Q: What does r²SCAN give for La substituting for Ti in anatase TiO2 [I41/amd] (1 in 10)?
A: The net spin moment of the cell is 1 μB and the largest spin moment on one atom is 0.202 μB.

Q: What does HLE17 give for a neutral Na-on-Zn antisite (NaZn) (site 2 of 3) in K1 Na1 O4 Zn3 [Cm, monoclinic] (27-site supercell)?
A: The net spin moment of the cell is 1.005 μB and the largest spin moment on one atom is 0.408 μB.

Task: estimate the PBEsol result for a neutral vacancy on the Pd sublattice (VPd) (site 4 of 5) in Ga1 Mn1 Pd14 [P4/mmm, tetragonal] (32-site supercell) (remark: doubtful).
Answer: net spin moment of the cell 9.578 μB

Q: What does AM05 give for Co substituting for Ta in M-type LuTaO4 [C2/c] (1 in 4)?
A: The net spin moment of the cell is 2 μB and the largest spin moment on one atom is 1.098 μB.